crystal	case	theory	remark	result
oxidative addition PtCl2(CO)(g) + SiH4(g) → PtH(SiH3)Cl2(CO)(g)	-	PBE0-D3(BJ)//ωB97X-D3(BJ)	the same calculation in ωB97M-V missed its lab check on activation energies; part of the path wasn't followed, so the barrier may be higher	enthalpy of the singlet transition state for step 2 of 2 relative to the separated reactants at 298 K -94.4 kJ/mol
F2/H/Si0.5Ge0.5(100)-(2×1) with 1 ML H, i.e. one H per surface dimer atom	coverage 0.82 per nm², reacted: split into 2 × F (on Si), 1 F-F bond opened	r2SCAN+rVV10	not checked against measurements; one random arrangement of the alloy	ΔE_ads, reactive, from the gas phase (exothermic < 0) -8.16 eV